Formula & Case & Method & Remark & Hirshfeld magnetic moment of Zr [Bohr magnetons] & Total magnetic moment [Bohr magnetons] \\
\hline
one Zr atom on free-standing monolayer 1T-HfSe2 with two Se vacancies, one in each face and as close as they can be & where it lands & r2SCAN+rVV10 & the spin state depends on the k-mesh & 0.62 & 0.0 \\